DFT results

the gas-phase dissociative electron attachment e⁻ + PGMEA → CH3OCH2CH(O)CH3⁻ + CH3CO (parent molecule: 1-methoxy-2-propyl acetate) was studied in B2GP-PLYP-D3(BJ)//ωB97X-D3(BJ) (remark: not checked against measurements), where its thermochemical threshold energy at 0 K equals 2.25 eV.

Within DFT (PBEsol), N at the Σ11 (332)[1-10] symmetric tilt grain boundary in bcc Mo (one solute atom per 0.93 nm²) (remark: the same calculation in r2SCAN missed its lab check) is found to have a segregation energy from an interstitial site in bulk Mo (negative if bound) (most stable site) of -2.26 eV.

Within DFT (r2SCAN), bismuth-doped 3C-SiC (F-43m) with [Bi_Si] = 4.5×10²⁰ cm⁻³ (0.926% of that sublattice) (periodic array of neutral dopants, at the undoped r2SCAN lattice, no spin-orbit coupling) (remark: not checked against measurements) is found to have a number of free electrons per dopant of 1.

Within DFT (r2SCAN), Si(Mo) in molybdenum mononitride (MoN) in Pnma, #62 (rich limits set by the pure elements or spontaneous vacancies, ignoring other compounds) (remark: not checked against measurements; the perfect host can distort, which makes this less sure; may not be converged with the cell's size) is found to have a solution energy (Mo-rich, Si from bulk Si) of 1.91 eV and a solution energy (N-rich, Si from bulk Si) of 0.89 eV.

Within HSE06 on r2SCAN+rVV10 geometries, layered hexagonal (held flat) GaN with Zn on 16.7% of the cation sites and Si on 16.7% of the cation sites (stress-free, one quasi-random Ga32Zn8Si8N48 cell) (remark: not checked against measurements) is found to have a highest filled level relative to the wurtzite phase's (aligned at the anions) of 0.06 eV and a lowest empty level relative to the wurtzite phase's (aligned at the anions) of -0.08 eV.

C on N's site next to a vacancy of N in wurtzite AlN in P63mc (charge -1, spin 1/2, about Cs symmetry, nucleus: Al with 2 N at 1.90 Å and 1 C at 1.92 Å, 3.15 Å from the atom with the most spin) was studied in hybrid DFT (HSE06) (remark: the isotropic part lacks core polarization), where its principal ²⁷Al hyperfine value (smallest in size) equals 166 MHz, its principal ²⁷Al hyperfine value (middle in size) equals 166 MHz and its principal ²⁷Al hyperfine value (largest in size) equals 202 MHz.

CH3OH* → CH2OH* + H* on Rh(111) precovered with 9.9 CO/nm² (1.01 nm² cell) was studied in RPBE//rev-vdW-DF2 (remark: the barrier may be too high, as the path starts above the reactants' lowest state; the reactant is unbound in this method, so this means little), where its activation barrier from the adsorbed reactant equals 0.91 eV.

An In atom (bonded to 6 O at 2.12 to 2.25 Å) in amorphous In-Ga-O with In:Ga = 3:1 (defect-free, quenched sample 4) was studied in HSE06 on r2SCAN geometries (remark: such values missed their lab check, which had only other elements; a learned potential made the glass), where its quadrupole coupling C_Q of ¹¹⁵In equals 183 MHz.

the step TiHCl3* + H* → TiCl3* + H2* on the Al-terminated γ-TiAl(110) surface was studied in RPBE//rev-vdW-DF2 (remark: the saddle is only one stage's, and another may be higher; DFT didn't follow the whole path), where its activation barrier from the separately adsorbed reactants equals 1.38 eV.

the reactant complex of the gas-phase ligand exchange RhCl(PF3)2 + SiH3N(CH3)2 → Rh(N(CH3)2)(PF3)2 + SiH3Cl (singlet) was studied in ωB97X-D3(BJ), where its Rh-Cl distance (bond that the reaction breaks) equals 2.34 Å, its Rh-Cl Mayer bond order (bond that the reaction breaks) equals 0.67, its Si-N distance (bond that the reaction breaks) equals 1.81 Å, its Si-N Mayer bond order (bond that the reaction breaks) equals 0.83, its Rh-N distance (bond that the reaction forms) equals 2.19 Å and its Rh-N Mayer bond order (bond that the reaction forms) equals 0.33.

Within CCSD(T)//ωB97X-D3(BJ), the gas-phase dissociative electron attachment e⁻ + IrCp(C2H4) → IrCp⁻ + C2H4 (remark: not checked against measurements) is found to have a thermochemical threshold energy at 0 K of 1.71 eV.

Within transition-state theory on HSE06-D3(BJ)//r2SCAN+rVV10, the reaction SiMe3Cl → SiMe3* + Cl* (dissociative adsorption) on bare Si(100) with asymmetric dimers in a p(2×2) arrangement (1.18 nm² cell) (remark: r2SCAN+rVV10 missed its lab check on barriers) is found to have a log10 of the rate constant of crossing the barrier in s⁻¹ (from the adsorbed state, 400 °C) of 9.1.

Within DLPNO-CCSD(T)/CBS//B3LYP-D4 plus ωB97M-V/SMD solvation, the cleavage of the Si–N bond of the silicon nitride cluster model Si(OH)3-NH2 by HF in aqueous solution (3 further explicit waters, etchant at 1 mol/L, associative path) (remark: this method missed its lab check; ωB97M-V's Si-N barriers are far below those from measured etch rates) is found to have a Gibbs energy barrier at 25 °C (largest rise from the reactants or any minimum reached first) of 15.7 kJ/mol and a log10 of the Eyring rate per bond in s⁻¹ (25 °C, 1 mol/L of etchant) of 10.0.

Within CCSD(T)//ωB97X-D3(BJ), gaseous HfO(OH)2 (name: dihydroxooxohafnium) (remark: not checked against measurements) is found to have a vertical ionization energy of 10.41 eV, an adiabatic ionization energy of 9.27 eV, a vertical electron affinity of 1.25 eV, an adiabatic electron affinity of 1.42 eV and an anion vertical detachment energy of 1.51 eV.

Within DFT (r2SCAN), a Ga atom (bonded to 5 O; 3.59 Å from the defect) at an O vacancy holding one H (charge +1; as H on metal; the missing O was bonded to 3 In and 1 Zn; nearest metals In at 2.1 Å, In at 2.3 Å, In at 2.4 Å, Zn at 2.4 Å and Zn at 3.0 Å) in am-InGaZnO4 (remark: not checked against measurements; a learned potential made the glass; without the cell's charged background, about 0.2 eV higher per unit of positive charge; with the core hole its sign may differ) is found to have an initial-state Ga 1s binding-energy shift (relative to its element's mean in the defect-free film) of -0.10 eV and an initial-state Ga 1s binding-energy shift (relative to the same atom without the defect) of -0.01 eV.

An O atom (bonded to 3 In and 1 Zn; 3.79 Å from the defect) at interstitial H (charge +1; as a hydroxyl; nearest metals Zn at 2.2 Å, Zn at 2.3 Å, Zn at 2.4 Å, In at 2.8 Å and In at 2.9 Å) in amorphous In-Ga-Zn oxide (In:Ga:Zn = 5:1:6) was studied in LAK on r2SCAN geometries (remark: such values missed their lab check; a learned potential made the glass), where its quadrupole coupling C_Q of ¹⁷O equals 3.07 MHz.